Calculated properties

With r²SCAN+rVV10, we obtain for the reaction SiH2(NEt2)2 → SiH2(NEt2)* + NEt2* (dissociative adsorption) on m-HfO₂(-111) (clean) (1.31 nm² cell) a transition-state interatomic distance of the Si–O bond made in the reaction of 1.65 Å, a transition-state interatomic distance of the N–Hf bond made in the reaction of 2.14 Å, a d(Si–N) at the TS (bond cleaved) of 2.71 Å and a lower bound on ν‡ (imaginary mode, absolute value) of 50 1/cm.